Within DFT (LDA), cubic ZnAu in Pm$\bar{3}$m (on the lattice of AuCd) is found to have a calculated bandgap energy of 0.00 eV. Measurements on unstrained ZnAu (CsCl type, Pm-3m) find a band gap of 0 eV (a metal, no gap).

tetragonal SnTiSr$_2$O$_6$ in P4/mmm was studied in r2SCANh, where its calculated bandgap energy equals 3.19 eV.